{"compound": "TiSiC2", "space_group": "P3m1, no. 156", "system": "P3m1 ordered phase, 12% dissimilar pairs", "method": "PET-OMAD-S (machine-learned potential)", "ΔE vs. P63mc order [meV/atom]": -53.95}
{"compound": "BaAl2ZrO6", "space_group": "R32, no. 155", "method": "PET-OMAD-S (machine-learned potential)", "minimum optical phonon frequency ω_min at the Γ point (imaginary modes negative) [1/cm]": -249.0}